Relaxed structures from a DFT study of interstitial Ni at the perfect screw dislocation in Si (Fd-3m)

They can include metastable forms and reference structures, such as a clean host or a free molecule. Learned potentials proposed many of the starting structures, and made any amorphous part.

The defect in the dipole's cell (NiSi576), relaxed in r2SCAN:
577
Lattice="20.3435 -18.8596 1.9249 19.8426 18.8596 -1.9245 0 0 15.3992" pbc="T T T"
Si 28.901 9.811 -0.968
Si 13.283 8.967 -0.686
Si 26.675 9.06 -0.727
Si 13.278 6.611 -0.623
Si 24.411 13.008 -0.572
Si 17.758 5.876 -0.455
Si 24.425 5.926 -0.52
Si 19.971 9.04 -0.488
Si 15.503 9.773 -0.548
Si 22.193 9.845 -0.53
Si 15.503 12.13 -0.517
Si 22.188 12.203 -0.481
Si 19.975 6.683 -0.443
Si 17.722 12.933 -0.442
Si 17.788 3.522 -0.316
Si 17.701 15.288 -0.313
Si 19.913 16.104 -0.291
Si 13.569 -0.453 0.049
Si 15.733 0.364 -0.027
Si 39.063 0.386 0.007
Si 19.853 18.456 -0.048
Si 5.597 0.441 0.079
Si 28.777 0.545 0.319
Si 24.646 -3.499 0.401
Si 13.504 -2.813 0.358
Si 5.488 2.786 0.356
Si 34.535 3.469 0.378
Si 26.868 -2.686 0.545
Si 32.317 2.648 0.492
Si 11.319 -3.704 0.641
Si 7.719 3.51 0.607
Si 11.308 -6.023 0.713
Si 7.711 5.885 0.703
Si 29.144 -6.667 0.842
Si 29.988 6.641 0.822
Si 30.018 9.008 0.905
Si 9.057 -6.689 1.038
Si 9.925 9.019 0.973
Si 9.925 6.654 1.051
Si 31.358 -5.898 1.188
Si 12.161 9.763 1.194
Si 25.547 9.844 1.239
Si 31.35 -3.522 1.285
Si 27.703 3.687 1.29
Si 14.406 5.845 1.35
Si 27.73 6.04 1.272
Si 25.544 12.21 1.301
Si 6.763 -2.666 1.377
Si 12.203 2.678 1.351
Si 16.628 6.645 1.444
Si 23.31 6.709 1.413
Si 16.624 9.002 1.393
Si 23.317 9.065 1.377
Si 18.845 9.806 1.436
Si 14.38 12.913 1.395
Si 4.545 -3.488 1.5
Si 33.583 -2.802 1.531
Si 25.536 2.789 1.548
Si 14.423 3.487 1.495
Si 21.094 5.903 1.491
Si 18.838 12.162 1.478
Si 21.056 12.968 1.467
Si 10.285 -0.552 1.602
Si 18.911 2.735 1.643
Si 21.122 3.546 1.622
Si 21.029 15.321 1.605
Si 33.474 -0.458 1.806
Si 23.327 -0.386 1.926
Si 2.199 0.416 1.904
Si 12.403 0.353 1.883
Si 18.985 0.384 1.908
Si 25.488 0.432 1.854
Si 35.7 0.359 1.906
Si 16.779 -0.433 1.956
Si 6.677 -0.341 2.026
Si 19.162 -16.122 2.175
Si 21.372 -15.305 2.198
Si 21.275 -3.542 2.211
Si 16.829 -2.786 2.186
Si 21.35 -12.95 2.329
Si 19.087 -6.702 2.337
Si 21.305 -5.895 2.349
Si 14.617 -3.593 2.289
Si 23.484 -2.726 2.26
Si 35.66 2.703 2.256
Si 4.364 3.575 2.282
Si 16.883 -12.221 2.364
Si 23.568 -12.147 2.406
Si 16.876 -9.863 2.418
Si 23.567 -9.789 2.439
Si 19.097 -9.058 2.378
Si 14.629 -5.949 2.417
Si 14.66 -13.028 2.451
Si 25.791 -6.625 2.516
Si 10.154 -2.776 2.509
Si 31.159 3.477 2.532
Si 12.411 -9.101 2.614
Si 25.786 -8.981 2.578
Si 12.414 -6.75 2.625
Si 28.04 -3.492 2.589
Si 28.027 -5.86 2.706
Si 8.814 2.868 2.654
Si 31.147 5.839 2.67
Si 28.8 0.558 2.832
Si 8.711 0.561 2.93
Si 28.89 9.816 2.89
Si 7.934 -5.872 3.031
Si 11.057 5.851 3.045
Si 32.508 -6.746 3.111
Si 28.916 2.866 3.073
Si 7.946 -3.502 3.152
Si 30.248 -2.771 3.234
Si 11.061 3.484 3.184
Si 13.281 6.636 3.234
Si 26.613 6.735 3.22
Si 13.276 8.999 3.17
Si 26.652 9.087 3.157
Si 24.405 5.926 3.344
Si 15.503 9.781 3.302
Si 22.191 9.838 3.317
Si 15.497 12.137 3.332
Si 24.408 12.998 3.266
Si 34.712 -3.591 3.448
Si 17.751 5.869 3.393
Si 19.97 6.677 3.405
Si 19.969 9.033 3.359
Si 22.186 12.195 3.366
Si 17.716 12.941 3.41
Si 3.395 -2.719 3.482
Si 15.561 2.697 3.477
Si 17.777 3.512 3.53
Si 24.435 3.572 3.471
Si 17.694 15.297 3.541
Si 36.925 -2.786 3.551
Si 22.229 2.765 3.574
Si 19.906 16.108 3.563
Si 26.762 -0.34 3.724
Si 3.243 -0.378 3.819
Si 36.877 -0.432 3.779
Si 15.604 0.355 3.831
Si 22.284 0.415 3.839
Si 39.084 0.384 3.831
Si 19.834 18.458 3.826
Si 13.379 -0.461 3.93
Si 20.096 -0.405 3.863
Si 5.408 0.436 3.897
Si 32.497 0.354 3.853
Si 22.498 -16.093 4.097
Si 18.035 -15.346 4.132
Si 17.949 -3.571 4.126
Si 20.16 -2.756 4.107
Si 30.38 -0.552 4.149
Si 24.635 -3.487 4.247
Si 13.488 -2.806 4.207
Si 5.475 2.795 4.207
Si 34.52 3.485 4.24
Si 18.008 -12.989 4.269
Si 24.69 -12.93 4.333
Si 20.228 -12.18 4.263
Si 20.222 -9.823 4.305
Si 22.444 -9.017 4.349
Si 15.754 -6.729 4.329
Si 22.438 -6.658 4.299
Si 17.972 -5.926 4.255
Si 13.536 -12.247 4.421
Si 15.757 -9.086 4.358
Si 24.66 -5.849 4.397
Si 26.854 -2.666 4.368
Si 32.297 2.679 4.374
Si 26.911 -12.148 4.506
Si 13.539 -9.894 4.492
Si 26.911 -9.793 4.52
Si 11.264 -5.907 4.55
Si 11.257 -3.531 4.455
Si 7.659 3.686 4.493
Si 7.67 6.005 4.569
Si 29.147 -6.683 4.696
Si 30.015 6.647 4.667
Si 29.14 -9.041 4.768
Si 9.929 9.028 4.825
Si 30.018 9.01 4.755
Si 9.049 -6.678 4.895
Si 9.922 6.669 4.897
Si 31.4 -6.021 5.023
Si 31.412 -3.703 5.099
Si 27.811 3.505 5.125
Si 27.802 5.88 5.052
Si 12.158 9.778 5.072
Si 25.525 9.882 5.1
Si 6.773 -2.698 5.196
Si 12.212 2.648 5.229
Si 14.405 5.833 5.197
Si 16.625 9.001 5.242
Si 23.308 9.069 5.231
Si 25.527 12.233 5.16
Si 4.551 -3.505 5.337
Si 14.431 3.47 5.349
Si 21.085 5.907 5.343
Si 16.627 6.641 5.295
Si 23.3 6.712 5.274
Si 18.847 9.806 5.284
Si 18.842 12.163 5.324
Si 14.382 12.913 5.255
Si 21.062 12.972 5.315
Si 33.598 -2.812 5.379
Si 25.578 2.786 5.388
Si 8.691 0.531 5.451
Si 18.9 2.736 5.492
Si 21.109 3.552 5.474
Si 21.04 15.329 5.45
Si 33.666 -0.453 5.685
Si 6.573 -0.374 5.73
Si 18.964 0.384 5.735
Si 25.684 0.442 5.669
Si 16.775 -0.436 5.76
Si 23.459 -0.373 5.767
Si 2.198 0.415 5.803
Si 35.831 0.36 5.762
Si 12.3 0.323 5.877
Si 19.17 -16.125 6.018
Si 21.381 -15.314 6.043
Si 16.823 -2.786 6.027
Si 14.613 -3.597 6.133
Si 21.288 -3.53 6.065
Si 23.504 -2.715 6.118
Si 35.681 2.701 6.094
Si 4.361 3.575 6.138
Si 21.357 -12.958 6.175
Si 16.882 -12.213 6.217
Si 19.1 -9.051 6.23
Si 19.092 -6.695 6.19
Si 21.312 -5.886 6.201
Si 14.659 -13.017 6.312
Si 23.575 -12.154 6.255
Si 16.878 -9.856 6.27
Si 23.567 -9.797 6.288
Si 14.63 -5.951 6.257
Si 12.406 -9.094 6.436
Si 25.793 -9.014 6.422
Si 12.407 -6.736 6.427
Si 25.786 -6.651 6.36
Si 28.008 -3.499 6.411
Si 8.822 2.755 6.36
Si 31.123 3.479 6.421
Si 28.011 -5.866 6.548
Si 10.164 -2.885 6.501
Si 31.133 5.848 6.534
Si 30.362 -0.579 6.666
Si 28.89 9.813 6.736
Si 10.266 -0.579 6.779
Si 7.917 -5.866 6.889
Si 30.257 -2.885 6.939
Si 11.04 5.847 6.888
Si 32.502 -6.726 7.011
Si 7.917 -3.5 7.03
Si 11.029 3.478 7.006
Si 26.652 6.727 6.974
Si 13.283 8.967 7.014
Si 26.656 9.075 6.971
Si 28.915 2.758 7.075
Si 13.277 6.611 7.078
Si 24.409 13.013 7.131
Si 17.757 5.877 7.246
Si 24.436 5.927 7.178
Si 19.97 9.041 7.213
Si 15.503 9.773 7.152
Si 22.192 9.847 7.171
Si 15.503 12.131 7.183
Si 22.187 12.205 7.22
Si 34.71 -3.594 7.303
Si 3.415 -2.721 7.324
Si 15.576 2.706 7.337
Si 24.451 3.572 7.308
Si 19.973 6.684 7.26
Si 17.722 12.934 7.258
Si 36.92 -2.784 7.412
Si 22.237 2.767 7.41
Si 17.785 3.522 7.386
Si 17.702 15.288 7.387
Si 19.913 16.105 7.409
Si 32.4 0.321 7.558
Si 22.285 0.415 7.641
Si 13.568 -0.454 7.749
Si 3.373 -0.377 7.677
Si 20.079 -0.403 7.689
Si 26.666 -0.369 7.713
Si 36.876 -0.434 7.677
Si 15.732 0.364 7.673
Si 39.065 0.386 7.705
Si 19.853 18.457 7.652
Si 5.597 0.441 7.778
Si 22.494 -16.091 7.957
Si 18.047 -15.339 7.974
Si 17.942 -3.565 7.973
Si 20.153 -2.753 7.952
Si 28.786 0.536 7.992
Si 18.019 -12.985 8.113
Si 20.236 -12.178 8.106
Si 22.438 -6.662 8.149
Si 17.965 -5.921 8.104
Si 24.645 -3.502 8.1
Si 13.503 -2.813 8.058
Si 5.488 2.786 8.056
Si 34.535 3.471 8.075
Si 24.691 -12.929 8.193
Si 20.226 -9.823 8.152
Si 15.752 -9.083 8.209
Si 22.446 -9.018 8.197
Si 15.746 -6.726 8.18
Si 24.661 -5.861 8.244
Si 26.866 -2.693 8.243
Si 32.317 2.649 8.193
Si 13.525 -12.232 8.276
Si 13.524 -9.868 8.34
Si 11.318 -3.704 8.34
Si 7.719 3.51 8.307
Si 26.906 -12.127 8.404
Si 26.909 -9.776 8.397
Si 11.307 -6.023 8.413
Si 7.711 5.885 8.403
Si 29.144 -6.668 8.542
Si 30.016 6.67 8.527
Si 29.144 -9.032 8.62
Si 30.024 9.028 8.611
Si 9.055 -6.688 8.739
Si 9.925 9.019 8.673
Si 9.925 6.654 8.751
Si 31.359 -5.9 8.889
Si 27.758 3.687 8.948
Si 27.765 6.005 8.884
Si 12.16 9.763 8.895
Si 25.545 9.849 8.944
Si 31.352 -3.525 8.986
Si 14.405 5.846 9.05
Si 25.545 12.214 9.003
Si 6.763 -2.665 9.076
Si 12.202 2.678 9.051
Si 16.627 6.646 9.144
Si 23.32 6.709 9.113
Si 16.624 9.003 9.094
Si 23.317 9.066 9.078
Si 18.845 9.807 9.137
Si 14.38 12.913 9.096
Si 4.544 -3.484 9.202
Si 33.586 -2.807 9.228
Si 25.571 2.797 9.238
Si 14.422 3.487 9.195
Si 21.1 5.904 9.189
Si 18.837 12.163 9.178
Si 21.055 12.968 9.168
Si 10.285 -0.551 9.301
Si 18.912 2.736 9.343
Si 21.124 3.547 9.322
Si 21.028 15.322 9.306
Si 33.481 -0.464 9.501
Si 25.501 0.438 9.548
Si 23.336 -0.379 9.623
Si 2.2 0.416 9.604
Si 12.403 0.353 9.582
Si 18.986 0.385 9.608
Si 35.705 0.358 9.603
Si 16.78 -0.431 9.656
Si 6.677 -0.34 9.725
Si 19.166 -16.121 9.87
Si 21.375 -15.305 9.895
Si 21.279 -3.538 9.91
Si 16.831 -2.784 9.886
Si 35.672 2.703 9.946
Si 21.35 -12.95 10.027
Si 19.09 -6.699 10.036
Si 21.308 -5.892 10.049
Si 14.619 -3.589 9.988
Si 23.489 -2.721 9.959
Si 4.364 3.576 9.982
Si 14.67 -13.025 10.145
Si 16.89 -12.219 10.06
Si 23.568 -12.146 10.105
Si 16.879 -9.861 10.116
Si 23.567 -9.788 10.139
Si 19.1 -9.056 10.076
Si 14.632 -5.944 10.116
Si 25.791 -6.625 10.216
Si 10.154 -2.775 10.208
Si 31.176 3.484 10.237
Si 12.416 -9.091 10.314
Si 25.786 -8.98 10.278
Si 12.418 -6.743 10.324
Si 28.04 -3.49 10.288
Si 28.028 -5.859 10.405
Si 8.813 2.868 10.354
Si 31.181 5.85 10.358
Si 28.807 0.577 10.515
Si 8.71 0.562 10.629
Si 28.894 9.827 10.591
Si 7.934 -5.868 10.731
Si 11.057 5.851 10.745
Si 32.507 -6.745 10.813
Si 28.932 2.886 10.783
Si 7.946 -3.499 10.851
Si 30.248 -2.765 10.931
Si 11.06 3.484 10.884
Si 13.281 6.636 10.934
Si 26.639 6.716 10.864
Si 13.276 8.999 10.87
Si 26.662 9.074 10.85
Si 24.422 5.927 11.041
Si 15.503 9.782 11.002
Si 22.192 9.837 11.019
Si 15.496 12.138 11.033
Si 24.41 12.995 10.969
Si 34.713 -3.591 11.149
Si 17.752 5.869 11.091
Si 19.972 6.677 11.102
Si 19.969 9.033 11.06
Si 22.187 12.195 11.066
Si 17.716 12.941 11.11
Si 3.395 -2.718 11.184
Si 15.562 2.698 11.177
Si 17.777 3.513 11.229
Si 24.451 3.575 11.161
Si 17.693 15.297 11.241
Si 36.925 -2.786 11.251
Si 22.241 2.767 11.268
Si 19.905 16.108 11.264
Si 26.773 -0.33 11.42
Si 3.243 -0.378 11.52
Si 36.878 -0.432 11.479
Si 32.507 0.344 11.545
Si 15.604 0.356 11.531
Si 22.29 0.417 11.537
Si 39.084 0.385 11.531
Si 19.833 18.458 11.527
Si 13.379 -0.46 11.63
Si 20.101 -0.402 11.562
Si 5.408 0.436 11.597
Si 22.498 -16.093 11.796
Si 18.043 -15.344 11.826
Si 17.952 -3.568 11.826
Si 20.163 -2.753 11.806
Si 30.38 -0.54 11.841
Si 24.638 -3.482 11.946
Si 13.49 -2.804 11.906
Si 5.474 2.795 11.908
Si 34.546 3.487 11.929
Si 18.011 -12.988 11.968
Si 24.689 -12.93 12.033
Si 20.23 -12.179 11.962
Si 20.223 -9.821 12.004
Si 22.445 -9.015 12.049
Si 15.758 -6.725 12.028
Si 22.44 -6.655 11.999
Si 17.975 -5.923 11.955
Si 13.56 -12.239 12.115
Si 15.764 -9.081 12.057
Si 24.662 -5.845 12.096
Si 26.857 -2.658 12.065
Si 32.339 2.667 12.053
Si 26.911 -12.148 12.206
Si 13.547 -9.886 12.19
Si 26.911 -9.792 12.22
Si 11.267 -5.902 12.25
Si 11.258 -3.528 12.155
Si 7.658 3.686 12.193
Si 7.67 6.005 12.269
Si 30.054 6.666 12.334
Si 29.147 -6.681 12.396
Si 30.036 9.024 12.448
Si 29.14 -9.04 12.468
Si 9.929 9.028 12.524
Si 9.05 -6.67 12.597
Si 9.921 6.669 12.596
Si 31.398 -6.016 12.723
Si 27.844 5.91 12.698
Si 31.41 -3.695 12.799
Si 27.812 3.493 12.828
Si 12.158 9.779 12.772
Si 25.535 9.863 12.799
Si 6.773 -2.698 12.897
Si 12.213 2.648 12.928
Si 14.406 5.833 12.896
Si 16.625 9 12.941
Si 23.313 9.065 12.93
Si 25.532 12.219 12.859
Si 4.552 -3.506 13.039
Si 14.432 3.47 13.048
Si 21.088 5.906 13.038
Si 16.628 6.641 12.993
Si 23.303 6.709 12.968
Si 18.847 9.805 12.984
Si 18.842 12.163 13.023
Si 14.382 12.914 12.955
Si 21.062 12.971 13.014
Si 33.598 -2.813 13.079
Si 25.577 2.789 13.086
Si 21.04 15.328 13.15
Si 8.691 0.531 13.151
Si 18.904 2.736 13.188
Si 21.114 3.551 13.169
Si 33.666 -0.456 13.387
Si 6.572 -0.373 13.43
Si 18.967 0.385 13.433
Si 25.686 0.447 13.364
Si 16.777 -0.434 13.459
Si 23.462 -0.372 13.466
Si 2.197 0.415 13.504
Si 35.831 0.36 13.463
Si 12.3 0.323 13.577
Si 19.17 -16.125 13.717
Si 21.381 -15.314 13.743
Si 16.825 -2.784 13.726
Si 14.616 -3.593 13.833
Si 21.289 -3.529 13.765
Si 23.505 -2.714 13.818
Si 35.684 2.701 13.795
Si 4.36 3.575 13.838
Si 21.356 -12.957 13.876
Si 16.887 -12.212 13.918
Si 19.101 -9.05 13.93
Si 19.094 -6.694 13.89
Si 21.314 -5.885 13.901
Si 14.665 -13.016 14.013
Si 23.575 -12.153 13.955
Si 16.881 -9.855 13.97
Si 23.567 -9.796 13.988
Si 14.635 -5.946 13.956
Si 12.42 -9.084 14.134
Si 25.793 -9.012 14.122
Si 12.413 -6.729 14.126
Si 25.787 -6.649 14.059
Si 28.008 -3.494 14.11
Si 8.822 2.754 14.06
Si 31.165 3.446 14.076
Si 28.011 -5.862 14.248
Si 10.164 -2.885 14.202
Si 31.121 5.818 14.211
Si 30.352 -0.562 14.364
Si 10.266 -0.579 14.479
Si 7.917 -5.866 14.59
Si 30.254 -2.872 14.639
Si 11.041 5.847 14.587
Si 32.502 -6.725 14.709
Si 7.916 -3.5 14.731
Si 28.976 2.709 14.718
Si 11.029 3.478 14.705
Ni 28.216 4.882 14.743
Si 26.639 6.714 14.685
Si 34.709 -3.592 15.005
Si 3.415 -2.721 15.024
Si 15.578 2.706 15.035
Si 24.446 3.572 15.005
Si 36.919 -2.783 15.113
Si 22.235 2.767 15.109
Si 32.397 0.323 15.257
Si 22.285 0.414 15.34
Si 3.373 -0.377 15.377
Si 20.078 -0.403 15.388
Si 26.659 -0.359 15.415
Si 36.874 -0.434 15.379
Si 22.491 -16.091 15.658
Si 18.049 -15.339 15.676
Si 17.941 -3.566 15.673
Si 20.152 -2.754 15.652
Si 18.017 -12.985 15.816
Si 20.235 -12.178 15.808
Si 22.439 -6.661 15.849
Si 17.965 -5.922 15.804
Si 24.691 -12.929 15.893
Si 20.225 -9.823 15.853
Si 15.752 -9.085 15.909
Si 22.446 -9.017 15.897
Si 15.745 -6.727 15.88
Si 24.662 -5.858 15.944
Si 13.518 -12.238 15.978
Si 13.524 -9.872 16.04
Si 26.905 -12.127 16.104
Si 26.909 -9.776 16.097
Si 29.144 -9.032 16.319
